Calculated properties

According to r²SCAN, a cadmium substitutional in diamond-cubic Ge (Fd3̄m) (at the measured lattice, charge -2, atom: Ge with 3 Ge at 2.42 to 2.43 Å and 1 Cd at 2.51 Å, 2.5 Å from the defect) has a ground-state Bader charge of Ge of -0.07 e and a Bader charge difference Δq of Ge (defective minus pristine crystal) of -0.07 e.